DFT results

At the PBEsol level, Pd₆BBi₂ in No. 225 shows a bulk modulus of 147 GPa.